First-principles data

compound	symmetry	theory	net spin moment [μ_B/atom]
U2CsO6	Imma	r2SCAN+U	0.00
ordered Ba0.5Ca0.5IrSi	P4mm	r2SCAN+rVV10	0.05
SnMoO2	P2/c	r2SCAN+U+rVV10	0.00
Ni2P2O7	C2/m	r2SCAN+U	0.00
GaRhBa2	R3m	r2SCAN+rVV10	0.10
NiLi2Cl5	Cmcm	r2SCAN+U+rVV10	0.00
PuSnBr6	C2/m	r2SCAN+rVV10	0.00
perovskite RuYO3	-	r2SCAN	0.00
CoCa2	C2/m	r2SCAN+rVV10	0.00
PbFCl-type EuIF	-	r2SCAN+rVV10	2.33
FeNi2O4	Fd-3m	r2SCAN+U	0.29
V5S8	C2/m	r2SCAN	0.00
MoFeO4	P2/c	r2SCAN+U	0.00
RuV3Zr2	P6_3/mmc	r2SCAN	0.00
CdMn2Br6	P-31m	r2SCAN+U+rVV10	0.00
Ca2Fe9O13	C2/m	r2SCAN	0.00
Gd2O3	Ia-3	r2SCAN	0.00
Pu3Br7F	Cm	r2SCAN+rVV10	0.00
InCrO3	Pnma	r2SCAN+U	0.00
Cu12As4S13	I-43m	r2SCAN	0.06
Ba2BiCoO6	I4/mmm	r2SCAN	0.00
MnCd2Br6	P-31m	r2SCAN+U+rVV10	0.00
CrF3	R-3c	r2SCAN+U	0.00
TiO	P-62m	r2SCAN	0.00
Sr2P	R-3m	r2SCAN+rVV10	0.27
W3O11P	P2_12_12_1	r2SCAN+U	0.06
In8Ca19N7	Fm-3m	r2SCAN	0.02
C10H8MnN6O4S2	P-1	r2SCAN+rVV10	0.00
MnNb3O6	C2/m	r2SCAN+U	0.00
OsCaBa2O6	Fm-3m	r2SCAN	0.20
Ba3Mn2WO9	P-3m1	r2SCAN	0.53
MoInF6	C2/m	r2SCAN+U+rVV10	0.00